{"formula": "GeScSbTe4", "sg": "R3m, no. 160", "case": "+1.6% biaxial strain in the (0001) plane", "xc": "rev-vdW-DF2", "energy relative to the unstrained cell [meV/atom]": 3.201, "mean in-plane stress, positive in tension [GPa]": 1.074}
{"formula": "ZrHfN2Cl2", "case": "freestanding sheet", "xc": "HSE06", "theoretical smallest direct gap [eV]": 3.424}
{"formula": "ZnSiN2", "sg": "R3m, no. 160", "xc": "r2SCAN+D3(BJ)", "theoretical smallest direct gap [eV]": 1.128}
{"formula": "Tl2Ba", "sg": "P63/mmc, no. 194", "xc": "PBE+D3(BJ)", "volume [Å³/atom]": 33.8}
{"formula": "PbSbS2Br", "sg": "C2/m, no. 12", "case": "+1% uniaxial strain along [100]", "xc": "PBEsol", "lattice constant a [Å]": 13.84, "lattice constant b [Å]": 3.968, "lattice constant c [Å]": 10.09, "density [g/cm³]": 5.674, "mean distance to the nearest neighbour [Å]": 2.717, "shortest distance from Pb to its first shell of neighbours [Å]": 2.903}
{"formula": "AlInSc2N4", "sg": "C2/m, no. 12", "xc": "PBEsol", "remark": "doubtful: the k-points may have missed a band edge, or a crossing of bands", "hole mass (harmonic mean over directions) [m_e]": 0.646}
{"formula": "Mg2Si", "sg": "Fm-3m", "measured": "band gap = 0.77 eV (cubic)", "xc": "TPSS", "theoretical band gap [eV]": 0.16}
{"formula": "MgCe", "sg": "Pm-3m, no. 221", "case": "+1.6% uniaxial strain along [001]", "xc": "PW91", "mean Fermi velocity [10⁵ m/s]": 0.807, "energy relative to the unstrained cell [meV/atom]": 0.486, "uniaxial stress, positive in tension [GPa]": 0.320}